Simulation summary

Sr-In compound Sr$_9$In$_4$ (space group I4/m, tetragonal)
functional: DFT-r2SCAN
ω$_p$: 0.97 eV
rms Fermi velocity ⟨v_F²⟩^(1/2): 1.44 ×10⁵ m/s
λ × ρ$_0$: 84.9 ×10⁻¹⁶ Ω m²
lowest Drude plasma frequency: 0.83 eV
highest plasma frequency ω$_p$ in any direction: 1.19 eV
best-axis ρλ: 57.7 ×10⁻¹⁶ Ω m²

Ba2SrGa (space group Cmcm)
functional: r2SCAN+rVV10
Ba-site V$_{zz}$: -3.31 ×10²¹ V/m²
EFG asymmetry parameter η at the Ba site: 0.09
unsigned quadrupole coupling constant (QCC) of Ba: 18.9 MHz
highest-frequency Ba NQR line: 9.46 MHz
Sr-site V$_{zz}$: 6.75 ×10²¹ V/m²
EFG asymmetry parameter η at the Sr site: 0.01

Ba6PtCu (space group R-3)
functional: DFT-r2SCAN
DOS at the Fermi level (SOC included): 0.77 per eV per atom

magnesium iridium aluminum germanide (Mg$_3$IrAl$_3$Ge$_2$) (space group P-62m, hexagonal), Mössbauer signal from 193Ir nuclei
functional: DFT-r2SCAN
quadrupolar splitting for Ir: 1.44 mm/s
Ir-site V$_{zz}$: 9.36 ×10²¹ V/m²
EFG asymmetry parameter η at the Ir site: 0.00

monoclinic LuNbO$_4$ (010) covered by monoclinic NbSe$_3$ (001)
functional: r2SCAN+rVV10
d$_{min}$ (film–substrate): 2.79 Å
interface dipole potential: -0.13 eV

Al$_2$Cu$_2$SeS$_3$ (space group C2, monoclinic)
functional: DFT-r2SCAN
remark: signs depend on the cell's orientation
Pockels coefficient r$_{12}$: -0.08 pm/V
Pockels coefficient r$_{61}$: 0.06 pm/V

lithium indium molybdenum oxide (LiInMo$_3$O$_8$) (space group P3m1, trigonal), O vacancy, site 3d at 0.16 0.84 0.78
functional: r2SCAN with HSE06 band edges
(-1/-2) thermodynamic transition level above the valence band edge: 2.55 eV
(-1/-2) thermodynamic transition level below the conduction band edge: 0.13 eV

calcium silver fluoride (CaAg$_6$F$_{12}$) (space group P-1, triclinic)
functional: DFT-r2SCAN
ΔE$_f$: -1.7 eV/atom